{"formula": "amorphous InGaZnO4 (a-InGaZnO4)", "case": "O atom (bonded to 1 In and 3 Zn at 1.94 to 2.20 Å), pristine structure from quench run 5", "xc": "LAK on r2SCAN geometries", "remark": "such values missed their lab check; a learned potential made the glass", "¹⁷O C_Q [MHz]": 3.24}
{"formula": "Hf2Ag", "sg": "I4/mmm", "case": "r2SCAN structure", "xc": "PBEsol + Boltzmann transport with a constant mean free path", "remark": "the same calculation in r2SCAN missed its lab check", "ordinary R_H (B ∥ a, B → 0, 295 K) [×10⁻¹⁰ m³/C]": 4.18, "initial slope dρ_H/dB of the ordinary Hall resistivity at 295 K for B ∥ c (negative if electron-like) [×10⁻¹⁰ m³/C]": 2.41, "ordinary R_H at 295 K (low-field limit, directional average, negative if electron-like) [×10⁻¹⁰ m³/C]": 3.59}
{"formula": "bare W(110)", "case": "ordered monolayer of the thiol C12H26S (R-SH → RS* + ½ H2, R = dodecyl), 3.54 molecules per nm², 1 per cell", "xc": "optB88-vdW on rev-vdW-DF2 geometries", "remark": "this kind of calculation missed its lab check; such changes were mostly too negative; noisy by about 0.05 eV", "overlayer-induced change in work function ΔW [eV]": -1.73}
{"formula": "amorphous In-Ga-Zn-O (In:Ga:Zn = 5:1:6)", "case": "O atom (bonded to 1 In and 2 Zn; 3.39 Å from the defect) at an O vacancy holding two H (charge 0; as two H on metals; the missing O was bonded to 2 In and 1 Ga; nearest metals Ga at 1.8 Å, In at 2.1 Å, Zn at 3.0 Å, In at 3.2 Å and Zn at 3.4 Å)", "xc": "LAK on r2SCAN geometries", "remark": "such values missed their lab check; a learned potential made the glass; includes a lasting rearrangement of the glass", "¹⁷O C_Q [MHz]": 4.19}
{"formula": "ordered Hf0.5Zr0.5O2", "sg": "Pc, No. 7", "case": "interstitial N atom, ferroelectric orthorhombic phase with alternating (001) planes of Hf and Zr, q = +3", "xc": "r²SCAN", "Bader charge on a single Zr atom at 3.1 Å from the defect centre [e]": 2.66, "Bader charge on a single O atom at 3.3 Å from the defect centre [e]": -1.31, "avg. Bader charge (2 O sites, 3.4 Å from defect center) [e]": -1.33, "Bader charge on a single Zr atom at 3.4 Å from the defect centre [e]": 2.68, "Bader charge on a single Hf atom at 3.4 Å from the defect centre [e]": 2.67, "Bader charge on a single O atom at 3.7 Å from the defect centre [e]": -1.32}
{"formula": "gas-phase reaction Zr(NMe2)3(SMe) → Zr(NMe2)3 + SMe", "xc": "ωB97M-V//PBE0-D3(BJ)", "remark": "not checked against measurements", "bond dissociation enthalpy at 298 K [kJ mol⁻¹]": 372.7, "reaction free energy at 298 K and 1 bar [kJ mol⁻¹]": 326, "reaction free energy at 500 K and 1 bar [kJ mol⁻¹]": 291, "reaction free energy at 700 K and 1 bar [kJ mol⁻¹]": 256}
{"formula": "the gas-phase dissociative ionization e⁻ + GaBr3(SMe2) → GaBr2(SMe2)⁺ + Br + 2 e⁻", "xc": "r2SCAN-D4//ωB97X-D3(BJ)", "remark": "not checked against measurements", "E_th (thermochemical, 0 K) [eV]": 10.16}
{"formula": "Al3Ti", "sg": "I4/mmm", "case": "free-standing 0.44 nm thick (101) film, D022 structure, 5 atomic layers, both faces Al-terminated and cut 0.87 Å above the next Al layer", "xc": "PBEsol on rescaled r2SCAN geometries", "remark": "not checked against measurements", "formation energy per atom relative to the bulk compound at 0 K (chemical potential of excess atoms taken from aluminum metal) [eV atom⁻¹]": 0.770, "surface energy per nominal area at 0 K (excess atoms referenced to Al metal) [J/m²]": 1.73}
{"formula": "adsorbate-free Rh (111) facet", "case": "surface Rh atom (bonded to 9 Rh, and to S of the adsorbate; 0.1 Å above the adsorbate-free surface's top heavy atom; one of 2 alike) beside intact adsorbed EtSH, adsorption density 1.01 nm⁻²", "xc": "PBEsol ΔSCF on r2SCAN+rVV10 geometries", "remark": "its lab check passed, but had no case like this; at best metastable, as a reacted form is lower", "Rh 3d5/2 binding energy (referenced to the Fermi level, calibrated to one measured line) [eV]": 307.07, "Rh 3d5/2 CLS relative to the substrate component [eV]": -0.15}
{"formula": "all-amorphous SiO2-on-InGaZnO4 stack", "case": "O atom (bonded to 1 Si at 1.61 Å and 1 In at 2.00 Å with an angle of 132°; 1.8 Å from the defect's centre; 0.9 Å into the amorphous SiO2 from the interface) at an O vacancy with added 2 H (charge +2; 1.0 Å into the amorphous SiO2 from the interface) in a stack", "xc": "r2SCAN ΔSCF on HSE06 geometries", "remark": "atoms' shifts narrowly missed their lab check; one small model of the interface; includes a wider rearrangement of the stack; includes this model's interface dipole", "oxygen 1s binding energy minus its average over the interior of the amorphous InGaZnO4 lacking the defect [eV]": 1.37}
{"formula": "oxygen interstitial in a TaN(001)/amorphous SiO2/TaN(001) sandwich with 4.0 additional oxygen atoms per nm²", "case": "distance 8.3 Å to the electrode's outermost atomic plane, interface 1, in the a-SiO2 layer, 8.0×10¹³ cm⁻²", "xc": "HSE06", "remark": "one site in one model; the defect moves or rebonds away from this site", "defect charge state q at the Fermi level of the electrode [e]": -2, "ΔN_Bader of the electrode due to the defect (positive for electrons gained)": -0.70, "d(O–Si), shortest bond of the O atom [angstrom]": 1.62, "Bader charge on O [e]": -1.67}
{"formula": "Y-doped monoclinic Hf0.5Zr0.5O2 (P21/c) with Y on 6.25% of cation sites and charge-compensating vacancies on 1.56% of O sites", "case": "in-plane cell vectors of the polar phase's (001) plane scaled by -2% biaxial strain, own orientation of lowest energy, one special quasi-random Hf15Zr15Y2O63 cell", "xc": "PBEsol", "remark": "not checked against measurements", "shortest axis of the pseudocubic unit cell [angstrom]": 4.949, "intermediate edge length of the pseudocubic cell [angstrom]": 5.148, "length of the longest pseudocubic cell edge [angstrom]": 5.388}